When the hydrogen interstitial (H_i) in C-type Sc2O3 (charge +1, atom: Sc with 6 O at 2.06 to 2.20 Å and 1 H at 2.15 Å, 2.1 Å from the defect) is calculated with r²SCAN ΔSCF (remark: such values missed their lab check, which had only other elements), the core-level Sc 2p binding-energy shift (relative to the same site in the perfect crystal) is 0.25 eV, the core-level Sc 2p binding-energy shift (relative to the mean over Sc's sites in the perfect crystal) is 0.23 eV, the initial-state part of the Sc 2p shift (relative to the same site in the perfect crystal) is 0.26 eV and the final-state (screening) part of the Sc 2p shift (relative to the same site in the perfect crystal) is -0.01 eV.